DFT results

r2SCAN on HSE06 geometries run on 4H-SiC, complex formed by vanadium replacing Si and P replacing C, 4H polytype, charge 0, spin 1, on the quasi-cubic site of C and the quasi-cubic site of Si, about C3v symmetry, nucleus: Si with 4 C at 1.84 to 1.90 Å, 3.17 Å from the atom with the most spin, mean of 6 alike (remark: the isotropic part lacks core polarization) finished: ²⁹Si isotropic hyperfine coupling constant = -7.83 MHz, anisotropic HF interaction constant b for ²⁹Si (defined by A∥ = a + 2b) = -0.59 MHz